Ba-site Sr in Ba₂CdWO₆ (I4/m) (1 in 6) was studied in LAK (remark: doubtful: it includes the strain energy of another functional's geometry), where its substitutional energy equals 0.27 eV.
Si-site P (site 8 of 10) in SnGeSi₁₀ (Pmm2) (1 in 20) was studied in AM05 (remark: doubtful: it includes the strain energy of another functional's geometry), where its substitutional energy equals 0.05 eV.
Al-site Ge (9-fold site) in LaIrAl₆ (P4/mmm) (1 in 24) was studied in TM (remark: doubtful: it includes the strain energy of another functional's geometry), where its substitutional energy equals 0.18 eV.
Within rVV10, Si substituting for Sb in SbAsTe3 (C2/m) (1 in 6) is found to have a substitutional energy of 0.79 eV.
Within r²SCAN+D3(BJ), Sr-site Lu in distrontium stannate (Cmce) (1 in 8) is found to have a substitutional energy of 0.79 eV.
Ti-site Sb in ScAgTiS₄ (Imma) (1 in 4) was studied in r²SCAN, where its substitutional energy equals 3.88 eV.
In-site Ge in InAl₂As₃ (Cc) (1 in 8) was studied in PBEsol (remark: doubtful), where its substitutional energy equals 1.07 eV.
Within r²SCAN, N-site Se (site 1 of 7) in ZrTi₅NbN₇ (Cm) (1 in 21) is found to have a substitutional energy of 4.34 eV.
Within PBEsol, Co-site Sb in CoIrF₆ (R-3) (1 in 4) is found to have a substitutional energy of -0.95 eV.
Ge-site As (6-fold site) in Al₆Ge₅ (R-3c) (1 in 30) was studied in r²SCAN+SOC (remark: doubtful: it includes the strain energy of another functional's geometry), where its substitutional energy equals 0.11 eV.
N-site F (site 3 of 3) in Ti₅NbC₃N₃ (P3m1) (1 in 12) was studied in HSE06 (remark: doubtful: it includes the strain energy of another functional's geometry), where its substitutional energy equals -0.63 eV.
Within PET-OMAD-S (machine-learned potential), Ti-site Rh in AlB2-type titanium diboride (P6/mmm) (1 in 8) is found to have a substitutional energy of 4.21 eV.
Te-site Sb (7-fold site) in KNaPtTe₂ (Cmc2₁) (1 in 12) was studied in HSE06 (remark: doubtful: it includes the strain energy of another functional's geometry), where its substitutional energy equals 1.38 eV.
Zn substituting for Al (site 2 of 2) in Sc3In3Al2N8 (P3m1) (1 in 4) was studied in PBEsol, where its substitutional energy equals 4.35 eV.
Within HSE06, Ru-site Ir in TaRuP (Pnma) (1 in 8) is found to have a substitutional energy of 0.28 eV.
Within r²SCAN+rVV10+SOC, Sb substituting for Zr in Tl2ZrS3 (P21/m) (1 in 4) is found to have a substitutional energy of 5.15 eV.
Within r²SCAN, Nb-site Mo in TaNb₂C₂ (R-3m) (1 in 14) is found to have a substitutional energy of 0.95 eV.
Pt substituting for Cu in PdCuAl2 (P4/mmm) (1 in 8) was studied in PBEsol (remark: doubtful), where its substitutional energy equals -1.60 eV.
Ti-site Ta in TiV₅W₂ (I4/mmm) (1 in 4) was studied in SevenNet-0 (machine-learned potential), where its substitutional energy equals -0.03 eV.
Ge-site P in Zr₃GeO₈ (I-42m) (1 in 4) was studied in PET-OMat-S (machine-learned potential), where its substitutional energy equals -1.44 eV.
Within r²SCAN, Mo-site Sb in TiMoAlN (P6₃mc) (1 in 8) is found to have a substitutional energy of 3.88 eV.
Sb substituting for Nb in a sheet of NbOBr2 (1 in 8) was studied in PBEsol, where its substitutional energy equals 3.89 eV.
Ru-site As in modified-fluorite ruthenium oxide (1 in 8) was studied in BEEF-vdW (remark: doubtful: it includes the strain energy of another functional's geometry), where its substitutional energy equals 1.22 eV.
In-site Cd (site 8 of 8) in ordered InAs₀.₆₂₅Sb₀.₃₇₅ (Pm) (1 in 16) was studied in mBEEF (remark: doubtful: it includes the strain energy of another functional's geometry), where its substitutional energy equals 0.69 eV.
Within vdW-DF3-opt2, Si-site Sb in cadmium silicon diphosphide chalcopyrite (1 in 8) (remark: doubtful: it includes the strain energy of another functional's geometry) is found to have a substitutional energy of 2.11 eV.
Ga substituting for Si (site 4 of 8) in Hf3Ti5Si8 (Pm) (1 in 16) was studied in PET-MAD-S 1.6 (machine-learned potential), where its substitutional energy equals 0.51 eV.
Within r²SCAN+D3(BJ), S-site P (site 3 of 4) in HfZr₂TaS₈ (C2/m) (1 in 16) is found to have a substitutional energy of 2.64 eV.
Within HSE06, P-site As in YFe₂GeP (I4mm) (1 in 5) is found to have a substitutional energy of 1.00 eV.
Ta-site Ti in tantalum monoarsenide (I4₁md) (1 in 18) was studied in PBEsol (remark: doubtful), where its substitutional energy equals -0.74 eV.
Within HSE06, In-site Sn (site 1 of 7) in In₇As₂Sb₅ (P1) (1 in 14) (remark: doubtful) is found to have a substitutional energy of 0.93 eV.
Within r²SCAN+SOC, Au-site In in BaAuSn₃ (I4mm) (1 in 5) (remark: doubtful: it includes the strain energy of another functional's geometry) is found to have a substitutional energy of 1.04 eV.
Within r²SCAN, Cu-site Ag (site 1 of 3) in Ca₃Cu₄ (R-3) (1 in 16) is found to have a substitutional energy of -0.34 eV.